Simulation summary

Q: What does r2SCAN+rVV10//rev-vdW-DF2 give for splitting of Mo(PF2)2(PF3)3* into co-products Mo(PF2)(PF3)3* and PF2* on the (110) face of molybdenum (remark: the same calculation in rev-vdW-DF2 missed its lab check; a bond is so stretched that an adsorbate may be little more than its pieces; the path may not begin at the reactant's pose)?
A: The activation energy (Ea) relative to the adsorbed reactant state is 0.40 eV.

Q: What does RPBE//rev-vdW-DF2 give for splitting of CHCHCHCHC* into co-products CHCHCHC* and CH* on the (0001) face of ruthenium?
A: The activation energy (Ea) relative to the adsorbed reactant state is 1.14 eV.

Q: What does RPBE//rev-vdW-DF2 give for CH3NC* → CH2NC* + H* on Ir(111)?
A: The activation energy (Ea) relative to the adsorbed reactant state is 1.32 eV.

Q: What does optB88-vdW//rev-vdW-DF2 give for the reaction CH2CHCH2O* → CH2CHCHO* + H* on Rh(111) (remark: the same calculation in rev-vdW-DF2 missed its lab check)?
A: The activation energy (Ea) relative to the adsorbed reactant state is 0.30 eV.

Q: What does r2SCAN+rVV10//rev-vdW-DF2 give for N loss from CH2C(C)N* to give CH2CC* and N* on the Si-terminated (10-11) facet of hexagonal-phase MoSi2 (remark: the same calculation in rev-vdW-DF2 missed its lab check)?
A: The activation energy (Ea) relative to the adsorbed reactant state is 1.59 eV.

Q: What does RPBE//rev-vdW-DF2 give for amidinate ligand loss Al(Me-amd)(C2H5)* → Al(C2H5)* + Me-amd* on mixed Al/Co-terminated CoAl(110) (Me-amd: N,N'-dimethylacetamidinate)?
A: The activation energy (Ea) relative to the adsorbed reactant state is 0.28 eV.

Task: estimate the optB88-vdW//rev-vdW-DF2 result for the reaction CoCp2* → Co(cyclo[CCHCHCHCH])(Cp)* + H* on Co/Si-terminated CoSi(100) precovered with 20.5 Co per nm² (1.56 nm² surface supercell) (remark: the same calculation in rev-vdW-DF2 missed its lab check on clean surfaces' barriers; it may split as it lands).
Answer: activation energy (Ea) relative to the adsorbed reactant state 0.61 eV

Q: What does rev-vdW-DF2 give for the reaction MoHCp2* → MoCp2* + H* on Mo/N-terminated β-Mo2N(001) (remark: this method missed its lab check)?
A: The activation energy (Ea) relative to the adsorbed reactant state is 0.30 eV.